compound & symmetry & functional & remark & result \\
\hline
Cu2C2N3H2Cl2 & Imma & DFT-r2SCAN & has imaginary modes; may be too low, without LO-TO splitting & phonon cutoff frequency 3286 1/cm \\
NiAsO4 & I41md & DFT-HSE06 & - & ε_∞ 8.28; index of refraction 2.88; birefringence 0.641; electronic zero-frequency reflectivity R(0) 0.234; electronic polarizability 9.48 Å³ per formula unit \\